According to transition-state theory on r2SCAN+rVV10, the etch step (*Ge)(*GeH)2GeI + HI(g) → (*GeH)2GeI2 + *GeH (HI breaking the Ge-Ge back bond) on Ge(110), with one H on each top Ge atom (1.36 nm² cell) (remark: this method missed its lab check on barriers; other bonds change too) has a log10 reaction rate (s⁻¹ per free site, from gas, 1 Torr, 25 °C) of -26.5, a log10 reaction rate (s⁻¹ per free site, from gas, 1 Torr, 250 °C) of -13.7, a log10 reaction rate (s⁻¹ per free site, from gas, 1 Torr, 600 °C) of -6.7, a log10 of the rate constant in s⁻¹ for passage from the adsorbed state through the TS at 25 °C of -20.0 and a log10 of the rate constant in s⁻¹ for passage from the adsorbed state through the TS at 250 °C of -6.1. At the transition-state theory on RPBE//r2SCAN+rVV10 level, the reaction O-Zr(NEtMe)3* + NH2 → O-Zr(NEtMe)2(NMeCHMe)* + NH3 (hydrogen abstraction by a radical; following O-H* + Zr(NEtMe)4 → O-Zr(NEtMe)3* + HNEtMe; the grafted Zr is bonded to one O and one OH of the surface) on (101) face of α-cristobalite (SiO2) bearing 4.9 single silanols (≡Si–OH) per square nanometre (cell area 1.63 nm²) (remark: not checked against measurements; depends by tenths of an eV on whether the radical is hydrogen-bonded; depends on whether the radical takes a hydrogen bond; the saddle may be that of another motion) shows a log10 reaction rate (s⁻¹ per free site, from the gas, 1 Torr, 100 °C) of 4.6, a log10 reaction rate (s⁻¹ per free site, from the gas, 1 Torr, 200 °C) of 4.3, a log10 reaction rate (s⁻¹ per free site, from the gas, 1 Torr, 300 °C) of 4.2 and a log10 reaction rate (s⁻¹ per free site, from the gas, 1 Torr, 400 °C) of 4.2. At the transition-state theory on HSE06-D3(BJ)//r2SCAN+rVV10 level, the reaction MeOH → OMe* + H* (dissociative adsorption) on clean monoclinic WO3(001) (1.08 nm² supercell) (remark: r2SCAN+rVV10 missed its lab check on barriers; the saddle may be that of another motion) shows a base-10 logarithm of the per-site rate (s⁻¹, per free site) of barrier crossing from the gas at 1 Torr and 200 °C of -1.9, a base-10 logarithm of the per-site rate (s⁻¹, per free site) of barrier crossing from the gas at 1 Torr and 300 °C of -1.4, a base-10 logarithm of the per-site rate (s⁻¹, per free site) of barrier crossing from the gas at 1 Torr and 400 °C of -1.1, a common logarithm of the rate constant in s⁻¹ for the adsorbed reactant to cross the barrier at 100 °C of -4.3, a common logarithm of the rate constant in s⁻¹ for the adsorbed reactant to cross the barrier at 200 °C of -0.7 and a common logarithm of the rate constant in s⁻¹ for the adsorbed reactant to cross the barrier at 300 °C of 1.6. At the transition-state theory on HSE06-D3(BJ)//r2SCAN+rVV10 level, the etch step Cl2(g) → Cl (held as an anion, near the surface but with no covalent bond to it) + Cl (on the site's own Si and its neighbour Ge), with the surface's Si-Ge parted (the first reaction of Cl2 near the Si-Ge back bond of (*Ge)2(*GeCl)SiCl; Ge in place of three of the site's Si neighbours) on Si(100)-(2×1), with one Cl on each dimer atom (1.18 nm² cell) (remark: r2SCAN+rVV10 missed its lab check on barriers; another bond may react more easily) shows a log10 reaction rate (s⁻¹ per free site, from gas, 1 Torr, 25 °C) of -7.8, a log10 reaction rate (s⁻¹ per free site, from gas, 1 Torr, 250 °C) of -3.4, a log10 reaction rate (s⁻¹ per free site, from gas, 1 Torr, 600 °C) of -0.9, a log10 of the rate constant in s⁻¹ for passage from the adsorbed state through the TS at 25 °C of -1.1 and a log10 of the rate constant in s⁻¹ for passage from the adsorbed state through the TS at 250 °C of 4.4.